CH3CH2OH adsorbed on Ru(0001) precovered with 1.9 (MeCp) per nm², 1.59 nm² cell by RPBE//rev-vdW-DF2 (remark: the same calculation in rev-vdW-DF2 missed its lab check on clean surfaces) => Ead (negative = bound) 0.20 eV
chd adsorbed on Mo(110) precovered with 2.3 (EtCp) per nm², 1.75 nm² cell, chd: 1,3-cyclohexadiene by RPBE//rev-vdW-DF2 (remark: the same calculation in rev-vdW-DF2 missed its lab check on clean surfaces) => Ead (negative = bound) 1.33 eV
AlCl3 adsorbed on Al/Sc-terminated Al3Sc(111) precovered with 2.5 Me-amd per nm², 2.03 nm² cell, Me-amd: N,N'-dimethylacetamidinate by rev-vdW-DF2 (remark: this method missed its lab check on clean surfaces; the layer rearranges into a higher form than its reference, and a lower one may exist) => Ead (negative = bound) -1.82 eV
SiH4 adsorbed on Si-terminated C54-TiSi2(111) precovered with 5.9 I per nm², 1.36 nm² cell by optB88-vdW//rev-vdW-DF2 (remark: the same calculation in rev-vdW-DF2 missed its lab check on clean surfaces; the layer has a lower arrangement that the search missed) => Ead (negative = bound) -0.35 eV